DFT results

HSE06 gives yttrium-site niobium in bixbyite Y2O3 (on the 8a site with 6 O neighbours at a mean 2.28 Å) a shortest Nb–O bond length, q = +2 of 2.01 angstrom, a magnitude of the Nb displacement from its lattice site for defect charge +2 of 0.01 angstrom, a shortest Nb–O bond length, q = +1 of 2.10 angstrom, a magnitude of the Nb displacement from its lattice site for defect charge +1 of 0.00 angstrom, a shortest Nb–O bond length, q = 0 of 2.18 angstrom and a magnitude of the Nb displacement from its lattice site for defect charge 0 of 0.00 angstrom.
B2GP-PLYP-D3(BJ)//ωB97X-D3(BJ) gives the gas-phase dissociative ionization e⁻ + SnF3I → SnF3⁺ + I + 2 e⁻ (remark: not checked against measurements) a thermochemical onset at 0 K of 12.68 eV.
B2GP-PLYP-D3(BJ)//ωB97X-D3(BJ) predicts that the gas-phase dissociative electron attachment e⁻ + GaMe(OSiH3) → Ga(OSiH3) + CH3⁻ (remark: not checked against measurements) has a thermochemical onset at 0 K of 0.80 eV.
RPBE//rev-vdW-DF2 gives the dissociation of adsorbed AlH(N(CH3)3) into adsorbed AlH and adsorbed N(CH3)3 on Co(0001) (remark: this method puts whole depositions too far uphill) a reaction energy with each species adsorbed separately of 0.57 eV.
transition-state theory on ωB97M-V//PBE0-D3(BJ) predicts that the gas-phase reaction Zr(nBu)Cl3 → ZrHCl3 + C4H8 (C4H8: 1-butene) (remark: not checked against measurements; the saddle lies below the separated products) has a log10 of the high-pressure-limit unimolecular rate constant k∞ in s⁻¹ at 200 °C of 0.7, a log10 of the high-pressure-limit unimolecular rate constant k∞ in s⁻¹ at 300 °C of 2.8 and a log10 of the high-pressure-limit unimolecular rate constant k∞ in s⁻¹ at 400 °C of 4.3.
r2SCAN+rVV10 gives the band of the antisymmetric C-H stretch of CH3 bonded to O (one mode per cell) at the reacting site after the step O-H* + Hf(MeCp)2Me(OMe) → O-Hf(MeCp)2(OMe)* + CH4 on (0001)-oriented α-Al2O3 with a hydroxylated surface (15.3 bridging OH sites/nm²) (1.4 nm² cell) (remark: the product may have lower forms) a mean length of the bonds involved in the stretch of 1.096 angstrom and an interatomic force constant along the bond axis, from the Cartesian Hessian of 28.5 eV/Å².
B3LYP-D4/C-PCM gives the second intermediate in the aqueous cleavage of the Si-Si bond of SiH(SiH3)2-SiH3 (a cluster model of silicon) by NH2O⁻ (3 further explicit waters, etchant at 1 mol/L, associative path; at this point: with the bond broken and a new group on the center) a Si(central)–Si(leaving) bond length of 3.589 angstrom, a new Si–O bond length of 1.709 angstrom and an angle subtended at the central atom by the added group and the leaving group of 163 degrees.
r2SCAN gives interstitial H at the interface between SiO2 and Si0.75Ge0.25(001) strained to the Si lattice (5.6 Å into the amorphous SiO2 from interface 1, bonded to 1 O at charge +1, bonded to 1 Si at charge -1) (remark: one site in one model; one charge is only metastable; its depth differs with its charge; the same calculation in HSE06 missed its lab check) a 0/-1 CTL relative to the Si0.75Ge0.25 VBM of -0.22 eV.
ωB97M-V//ωB97X-D3(BJ) predicts that the unimolecular decomposition of the free IrF(CO) cation to F + Ir(CO)⁺ (remark: not checked against measurements) has an E_diss at 0 K of 3.04 eV.
LC-ωPBE-D3(BJ)/SMD//B3LYP-D4 predicts that the aqueous oxidation of the Si-Si bond of SiH3-SiH3 (a cluster model of silicon) by HO2⁻ (3 further explicit waters, etchant at 1 mol/L, multistep oxidation) (remark: this method missed its lab check) has a ΔG‡(25 °C, largest rise from reactants or any earlier minimum) of 73.3 kJ mol⁻¹ and a log₁₀(k_TST/s⁻¹) per bond (25 °C, [etchant] = 1 M) of 0.0.
PBEsol ΔSCF on HSE06 geometries predicts that a Si atom (bonded to 1 O at 1.67 Å and 3 C at 1.81 to 1.92 Å; 1.8 Å from the defect's centre; 0.8 Å into the 4H-SiC from the interface) at a C dangling bond (backed by three Si) (charge -1; 0.8 Å into the 4H-SiC from the interface) in a stack of SiO2 on (11-20) 4H-SiC (remark: atoms' shifts narrowly missed their lab check; one small model of the interface; the frozen core made Si's shifts 12% too large in test molecules) has a change in the same atom's Si 2p binding energy on introducing the defect of -0.94 eV, a contribution of initial-state effects to the silicon 2p XPS shift compared with the same atom without the defect of -0.89 eV and a final-state (screening) contribution to the Si 2p binding energy shift relative to the same atom in the defect-free structure of -0.05 eV.
ωB97X-D3(BJ) predicts that gaseous Ge(OH)(dmap)⁻ (doublet, rearranged, anion of: (1-dimethylamino-2-propoxo)(hydroxo)germanium) (remark: the ion is at best metastable) has a zero point energy (ZPE) of 5.034 eV.
RPBE ΔSCF on r2SCAN+rVV10 geometries predicts that a C atom (bonded to 2 H, C and Ru) of intact adsorbed RuCpEt(CO)2 on Mo(110), with half a layer of O in threefold hollows (2×1) (coverage 0.89 per nm²) (remark: not checked against measurements) has a core-level C 1s binding-energy shift (relative to C bonded to 2 H, C and Ru in gaseous RuCpEt(CO)2, after adding the adsorbate-free surface's work function) of -1.12 eV.
ωB97X-D3(BJ) gives gaseous InMe2(OCH2CF3)⁺ (doublet, cation of: dimethyl(2,2,2-trifluoroethoxo)indium) a q_Hirshfeld(In) of 0.74 e, a Hirshfeld partial charge on each Me ligand of -0.03 e, a Hirshfeld charge on the 2,2,2-trifluoroethoxo ligand of 0.33 e, a Hirshfeld spin population ρ_spin(In) of 0.01, a Hirshfeld ρ_s per Me ligand of 0.01 and a Hirshfeld spin population on the 2,2,2-trifluoroethoxo ligand of 0.98.
B2GP-PLYP-D3(BJ)//ωB97X-D3(BJ) gives the gas-phase dissociation MgH(NHMe) → Mg(NHMe) + H (remark: not checked against measurements) a 0 K bond dissociation energy of 2.86 eV.
LAK on r2SCAN geometries predicts that an O atom (bonded to 2 In, 1 Ga and 1 Zn; 3.93 Å from the defect) at an O vacancy holding two H (charge 0; as two H on metals; the missing O was bonded to 3 In and 1 Zn; nearest metals In at 2.1 Å, In at 2.1 Å, In at 2.1 Å, In at 3.3 Å and In at 3.8 Å) in amorphous indium gallium zinc oxide with an atomic ratio of In:Ga:Zn = 4:1:1 (remark: such values missed their lab check; a learned potential made the glass; includes a lasting rearrangement of the glass) has an oxygen-17 quadrupolar coupling C_Q of 2.11 MHz.
scalar-relativistic MP2 gives a single gas-phase pair of neutral Rh and Ir atoms (lowest electronic state found, relative to the separate atoms) (remark: not checked against measurements; lacks spin-orbit coupling, which matters here; far from CCSD(T), as second order isn't enough) an E_int at R = 1.5 Å of 15.99 eV, an E_int at R = 1.6 Å of 7.360 eV, an E_int at R = 1.8 Å of -0.876 eV and an E_int at R = 2 Å of -3.728 eV.
LAK on r2SCAN geometries gives an O atom (neighbours Zn at 1.93 Å (which has 4 O), Zn at 1.95 Å (3 O), In at 2.06 Å (4 O); 3.0 Å from the defect) at an O vacancy holding one H (charge -1; as H on metal; the missing O was bonded to 1 In, 1 Ga and 1 Zn; nearest metals Ga at 1.8 Å, Zn at 2.1 Å, In at 2.7 Å, In at 3.0 Å and Zn at 3.0 Å) in amorphous indium gallium zinc oxide with an atomic ratio of In:Ga:Zn = 5:1:6 (remark: such values missed their lab check; a learned potential made the glass; it may ionize in a larger cell; metals trap two of the electrons, and in HSE06 such forms are almost never as stable as charge +1; includes a lasting rearrangement of the glass) an oxygen-17 quadrupolar coupling C_Q of 2.66 MHz and an asymmetry parameter η of the electric field gradient tensor of 0.85.
transition-state theory with Eckart tunneling on ωB97M-V//ωB97X-D3(BJ) gives the gas-phase ligand exchange SiH2Cl2 + Al(CH3)3 → SiH2ClCH3 + Al(CH3)2Cl (remark: not checked against measurements) a log10 k_HPL at 100 °C (k in cm³/molecule/s) of -24.0, a log10 k_HPL at 200 °C (k in cm³/molecule/s) of -22.1, a log10 k_HPL at 300 °C (k in cm³/molecule/s) of -20.8 and a log10 k_HPL at 400 °C (k in cm³/molecule/s) of -19.9.
r2SCAN+rVV10 gives perovskite SrHfO3 with 1 Hf for Sr and 1 Sr vacancy in 8 formula units (lowest arrangement found, stress-free, space group Pmm2) (remark: not checked against measurements) a normalised weight w_O at the valence band edge of 0.96, a fractional contribution of hafnium to the conduction band edge of 0.79, a fractional contribution of strontium to the conduction band edge of 0.14 and a fractional contribution of oxygen to the conduction band edge of 0.07.
HSE06 on r2SCAN geometries gives an O atom (bonded to 2 In and 1 Ga; 2.81 Å from the defect) at an O vacancy (charge +2; the missing O was bonded to 3 In and 1 Ga; nearest metals Ga at 2.1 Å, In at 2.3 Å, In at 2.6 Å, In at 2.6 Å and Ga at 3.3 Å) in a-InGaZnO4 at a low density of 5.53 g/cm³ (remark: such values missed their lab check; a learned potential made the glass; includes a lasting rearrangement of the glass) an oxygen-17 quadrupolar coupling C_Q of 6.60 MHz.
RPBE + transition-state theory with r2SCAN vibrations predicts that palladium silicide (PdSi) (Pnma) (stoichiometric crystal) (remark: the same calculation in r2SCAN missed its lab check on diffusion in compounds; a lower path may exist) has an activation energy for net-transport (non-tracer) diffusion of whole formula units along the a axis at 300 °C of 2.18 eV, a log10 of the mass-transport (not tracer) diffusion coefficient of whole formula units in cm²/s at 100 °C along the a axis of -31.1, a log10 of the mass-transport (not tracer) diffusion coefficient of whole formula units in cm²/s at 300 °C along the a axis of -20.8 and a log10 of the mass-transport (not tracer) diffusion coefficient of whole formula units in cm²/s at 400 °C along the a axis of -17.9.
optB88-vdW//r2SCAN+rVV10 gives the reaction O-H* + Hf(NMe2)4 → O-Hf(NMe2)3* + HNMe2 (Hf(NMe2)4 = tetrakis(dimethylamido)hafnium) at a full inhibitor layer of acetic acid (bound by AcOH + OH* → C2H3O2* + H2O; 3.4 per nm²) on amorphous WO3 with 4.1 OH per nm² (a model of tungsten's native oxide) (1.46 nm² cell) (remark: not checked against measurements; from a constrained structure, not a true saddle; may be too low, as electrons probably enter the slab's coarsely sampled conduction band; one patch of a glass that a learned potential made; the true top may be higher) a ΔE‡ relative to the separated reactants of -1.09 eV, a surface reaction barrier starting from the adsorbed state of 0.79 eV and an E_TS(inhibited) − E_TS(uninhibited), each at its best site of 0.37 eV.
r2SCAN predicts that an O atom (bonded to 1 In and 3 Zn; 3.99 Å from the defect) at an O vacancy holding two H (charge +2; as one H on metal and a hydroxyl; the missing O was bonded to 1 In and 2 Zn; nearest metals Zn at 1.9 Å, In at 2.2 Å, Zn at 2.4 Å, In at 3.1 Å and Zn at 3.6 Å) in amorphous indium gallium zinc oxide with an atomic ratio of In:Ga:Zn = 2:1:3 (remark: not checked against measurements; a learned potential made the glass; without the cell's charged background, about 0.2 eV higher per unit of positive charge; with the core hole its sign may differ) has an initial-state chemical shift of the O 1s binding energy from its mean in the defect-free film of -0.01 eV and an initial-state ΔBE(O 1s) vs. the same atom without the defect of 0.08 eV.